Compound & Space group & System & Method & Remark & Result \\
\hline
MnAg8 & I4/mmm & - & GGA-PBEsol & not the ground state & bulk modulus K 118 GPa \\
ordered PbSe$_{0.5}$Te$_{0.5}$ & R$\bar{3}$m & biaxial ε$_{∥}$ = -1.5%, (0001) plane & GFN1-xTB (tight binding) & - & wavenumber of the lowest-lying optical phonon at the Brillouin zone centre (negative if imaginary) -51.55 cm⁻¹ \\
InGa5Bi6 & P3m1 & -2% biaxial strain in the (0001) plane & PET-OMAD-S (machine-learned potential) & - & cell volume per atom 31.9 A^3/atom \\
CaSnSSe & Pmm2 & - & DFT-LDA & - & cell volume per atom 23.8 A^3/atom \\
AgCuHfSe3 & Cmcm & - & PET-OMAD-S (machine-learned potential) & - & wavenumber of the lowest-lying optical phonon at the Brillouin zone centre (negative if imaginary) 41.84 cm⁻¹ \\
Ti$_{3}$GaC (titanium gallium carbide) & Cmcm & uniaxially strained by -2.4% along [001], zero transverse strain & GGA-PBEsol & - & calculated band-gap energy 0.00 eV \\
CdAl$_{2}$SiN$_{4}$ & I$\bar{4}$2m & P = 10 GPa & HSE & - & calculated smallest valence-to-conduction band gap at the same k-point 4.755 eV \\
Au$_{2}$CdSnSeSTe$_{2}$ & Cm & - & GGA-PBEsol & - & density of states N(E) averaged over approximately E$_{F}$ ± 0.2 eV 0.112 states/eV per atom \\
YHBrI & P6$_{3}$mc & - & SCAN+rVV10 & - & electron effective mass 0.88 m0 \\
ordered Hf$_{0.25}$Ti$_{0.75}$N & Pmmm & - & optPBE-vdW & - & cell volume per atom 10.3 A^3/atom \\
FeBe3 & P4/mmm & - & HSE & not the ground state; doubtful: it relaxed to a cell whose proportions differ from the given one's by over 8% & cell volume per atom 8.8 A^3/atom \\
Na$_{2}$Zn$_{2}$GeSn & P$\bar{6}$m2 & - & GGA-PBEsol & - & bulk modulus K 37 GPa \\
Ca2PtP & Amm2 & - & HSE & - & density of states N(E) averaged over approximately E$_{F}$ ± 0.2 eV 0.453 states/eV per atom; Fermi velocity averaged over the Fermi surface 3.958 10⁵ m/s; Hill shear modulus 30.94 GPa; aggregate Young's modulus Y (VRH) 79.69 GPa; Poisson's ratio ν$_{H}$ in the Hill approximation 0.288; longitudinal wave velocity of the polycrystalline aggregate 4.358 km/s \\
Pb4CdS3Se2 & I4mm & - & vdW-DF3-opt1 & - & ΔH$_{f}$ -0.60 eV atom⁻¹ \\
AuCuInGaTe3Se & P1 & - & r²SCAN & - & Debye temperature derived from elastic moduli 182.1 K \\
RhIn2 & Fm-3m & - & HISS & - & C$_{44}$ 32.70 GPa; Poisson's ratio ν$_{H}$ in the Hill approximation 0.366; longitudinal wave velocity of the polycrystalline aggregate 4.187 km/s; shear sound speed (polycrystalline) 1.923 km/s; Debye temperature derived from elastic moduli 234.8 K \\